First-principles data

- Ca3Au7Si2 (space group P2/m, #10): r²SCAN d_NN(Au–Si) 2.41 Å, nearest-neighbour spacing d(Au–Au) 2.72 Å, d_NN(Ca–Au) 3.09 Å, d_NN(Ca–Si) 3.09 Å
- K3Na3SnI8 (space group R-3m, #166): r²SCAN+rVV10 d_NN(Sn–I) 3.21 Å, d_NN(Na–I) 3.22 Å, d_NN(K–I) 3.46 Å